* ScMnRh2(001) slab [P4/mmm], ScMn termination above 2 Rh and, on the other side, 2 Rh termination above ScMn: r²SCAN mean surface energy 2.19 J/m², mean tensile surface stress averaged over directions 1.3 N/m
* EuCu4Al8(110) slab [I4/mmm], 2 Al termination above 2 Al and 2 Cu and, on the other side, EuCu2 termination above 2 Al: r²SCAN mean surface energy 1.36 J/m², mean tensile surface stress averaged over directions 1.5 N/m
* TaV4W(111) slab [F-43m], 3 V termination above W and, on the other side, Ta termination above V: r²SCAN mean surface energy 3.36 J/m², mean tensile surface stress averaged over directions 3.3 N/m
* MgHg2Te3(33-1) slab [Cc], MgHg2Te3 termination above MgHg2Te3: r2SCAN+rVV10 mean surface energy 0.32 J/m², mean tensile surface stress averaged over directions 0.3 N/m
* BaRhRuO6(10-10) slab [P312], BaO2 termination above Ru and, on the other side, Rh termination above 2 O: r²SCAN mean surface energy 1.11 J/m², mean tensile surface stress averaged over directions -0.6 N/m
* SbAs3Te6(10-3) slab [P21/m], Te termination above AsTe, Sb, a half-occupied layer of Te and 2 Te and, on the other side, a half-occupied layer of Te termination above Te, Te and As: r2SCAN+rVV10 mean surface energy 0.21 J/m², mean tensile surface stress averaged over directions 0.1 N/m
* MnFeCo2(101) slab [P4/mmm], Co termination above Mn and, on the other side, Fe termination above Co: r²SCAN mean surface energy 2.62 J/m², mean tensile surface stress averaged over directions 1.1 N/m
* TiPd6In [P4/mmm], (101) surface, ending in 2 Pd over TiPd and, on the other side, ending in PdIn over 2 Pd: r²SCAN mean surface energy 1.83 J/m², mean tensile surface stress averaged over directions 1.6 N/m